We ran r²SCAN+rVV10//rev-vdW-DF2 on A15 AlV3 (remark: has imaginary modes; only collinear orders in a small cell were searched) and found that its net magnetic moment per formula unit is 1.76 μB and its largest atomic moment is 0.56 μB.

We ran RPBE//rev-vdW-DF2 on CH3N(CH2)CH3 adsorbed on Co(0001) (remark: the same calculation in rev-vdW-DF2 missed its lab check) and found that its formation energy (against CH4(g), NH3(g) and H2(g)) is 3.85 eV.

When an extra Ir atom in amorphous W36Si14N50 (relaxed from the largest voids, mean over sites) is calculated with PBEsol on r²SCAN geometries (remark: the same calculation in r2SCAN missed its lab check; a learned potential made the glass; other atoms move most in some hops; the glass settled further at some sites; single hops understate the barrier to diffusion), the barrier of the easiest single hop is 1.15 eV and the solution energy at the easiest hop's saddle (against bulk Ir) is 1.61 eV.

When Si-N bond breaking by 2 HF (aqueous, Si3N4 cluster model Si(NH2)2(OH)-NHSiH3) (3 additional explicit water molecules, 1 M preassociated etchant, associative pathway) is calculated with ωB97M-V/SMD//B3LYP-D4 (remark: this method missed its lab check), the electronic energy of the third intermediate relative to the separated reactants (adduct) is -195.0 kJ/mol, the electronic energy of the fourth transition state relative to the separated reactants (H transfer) is -148.6 kJ/mol, the electronic energy of the fourth intermediate relative to the separated reactants (adduct) is -153.5 kJ/mol, the electronic energy of the fifth transition state relative to the separated reactants (H transfer) is -140.2 kJ/mol, the electronic energy of the fifth intermediate relative to the separated reactants (adduct) is -154.4 kJ/mol and the electronic energy of the sixth transition state relative to the separated reactants (Si-N breaks) is -137.2 kJ/mol.

When the gas-phase ion-pair formation e⁻ + TiCp(OH)2 → TiCp(OH)⁺ + OH⁻ + e⁻ is calculated with r²SCAN-D4//ωB97X-D3(BJ) (remark: not checked against measurements), the thermochemical threshold energy at 0 K is 9.39 eV.

When an In atom (bonded to 5 O at 2.06 to 2.27 Å) in am-InGaZnO4 (pristine, quenched model 6) is calculated with DFT-r2SCAN (remark: such values missed their lab check, which had only other elements; a learned potential made the glass), the quadrupole coupling C_Q of ¹¹⁵In is -179 MHz and the field-gradient asymmetry η is 0.44.

We ran LAK on r²SCAN geometries on an O atom (neighbours Ga at 1.82 Å (which has 3 O), Ga at 1.87 Å (5 O), Ga at 1.89 Å (5 O); 3.2 Å from the defect) at an O vacancy (charge +1; the missing O was bonded to 3 Ga; nearest metals Ga at 1.8 Å, Ga at 1.9 Å, Ga at 2.2 Å, Ga at 3.4 Å and Ga at 3.5 Å) in am-Ga2O3 (remark: not checked against measurements; a learned potential made the glass; this form is never the stable one in HSE06) and found that its isotropic ¹⁷O hyperfine coupling is -49.6 MHz, its principal ¹⁷O hyperfine value (smallest in size) is -41.5 MHz, its principal ¹⁷O hyperfine value (middle in size) is -41.6 MHz and its principal ¹⁷O hyperfine value (largest in size) is -65.6 MHz.

We ran TASK on r²SCAN geometries on ZnO (P63mc) with Sn on 2.08% of the Zn sites (8.8×10²⁰ cm⁻³) (periodic array of neutral dopants, at the undoped r2SCAN lattice, no spin-orbit coupling) (remark: not checked against measurements) and found that its calculated mean energy of the impurity band in the gap (above the valence band edge) is 1.99 eV, its calculated bottom of the impurity band in the gap (above the valence band edge) is 1.55 eV, its calculated top of the impurity band in the gap (above the valence band edge) is 2.10 eV, its filling of the impurity band in the gap is 100 %, its share on Sn of the impurity band in the gap is 23 % and its share on Sn's neighbors of the impurity band in the gap is 44 %.

When tetrakis(dimethylamido)hafnium adsorbed on a full inhibitor layer of tris(dimethylamino)(methyl)silane (bound by SiMe(NMe2)3 + H* → SiC5H15N2* + C2H7N; 1.4 per nm²), less one molecule per cell, on a-SiO2 (4.1 OH/nm²) (A = 1.45 nm², P = 10 Pa) is calculated with transition-state theory on optB88-vdW//r²SCAN+rVV10 (remark: not checked against measurements; one patch of a glass that a learned potential made; the slab has a lower form; with estimated vibrations), the log10 of the equilibrium fractional coverage by the intact molecule, ignoring reactions (250 °C) is -1.0.

When Cl at the symmetric Σ11 (113)[1-10] tilt GB in face-centered cubic Rh (solute coverage 1.19 atoms/nm²) is calculated with DFT-PBEsol (remark: the same calculation in r2SCAN missed its lab check), the segregation energy from its most stable site in bulk Rh (negative if bound) (most stable site) is -0.80 eV.

We ran DFT-HSE06 on an O vacancy with added F near the interface of La-doped HfO2/SiO2 on Si(001) (0.2 Å into the amorphous HfO2 from interface 2, the first interface of SiO2 with HfO2) (remark: one site in one model; shallow levels aren't counted) and found that its stable charge across the gap of Si is 1 e.

We ran transition-state theory on rev-vdW-DF2//r²SCAN+rVV10 on the reaction Si-H* + GeH4 → Si-GeH3* + H2 on Si(100)-(2×1) with two H per dimer, one on each dimer atom (A = 1.18 nm², P = 10 Pa) (remark: this method missed its lab check on sticking probabilities; a lower path may exist; an upper limit; with estimated vibrations) and found that its log10 of the net rate per site in s⁻¹, ignoring competing reactions (150 °C) is -20.7, its log10 of the net rate per site in s⁻¹, ignoring competing reactions (250 °C) is -16.3, its log10 of the net rate per site in s⁻¹, ignoring competing reactions (350 °C) is -13.3 and its log10 of the net rate per site in s⁻¹, ignoring competing reactions (450 °C) is -11.1.